Simulation summary

When an isolated sheet of monoclinic ScSbSeTe2 (C2/m) (1L nanosheet) is calculated with HSE06+D3, the calculated minimum direct band gap is 1.669 eV.